Calculated properties

1. tetragonal-phase Hf0.5Zr0.5O2 (P42/nmc) with substitutional nitrogen on 3.12% of the anion sublattice and 1.56% of oxygen sites left empty as compensating vacancies, clamped to the polar phase's (111) plane at 0% biaxial strain, in its own lowest orientation, one quasi-random Hf16Zr16O61N2 cell: r2SCAN+rVV10 (remark: this method missed its lab check; linear only in small fields) mean static permittivity (at fixed strain) 56.4, static permittivity normal to the film (at fixed strain, with its fourfold axis at about 55° to the film's normal) 64.6, lowest principal static permittivity (at fixed strain) 19.5, middle principal static permittivity (at fixed strain) 64.4, highest principal static permittivity (at fixed strain) 85.2